DFT results

AsGaMo in I4mm, #107 (under biaxial strain of -0.8% in the (110) plane) was studied in PW91, where its density of states within about 0.2 eV of the Fermi level equals 0.208 states/eV per atom and its mean Fermi velocity equals 3.550 10⁵ m/s.

Within PBE, LaNaOS in P4/nmm is found to have a volume of 20.2 Å³/atom.